FeMg26O27 in Fm-3m, No. 225
functional: r2SCAN
average volume per atom: 9.3 Å^3/atom

Na7Lu8PtS16 in P1
functional: HSE06
average volume per atom: 22.0 Å^3/atom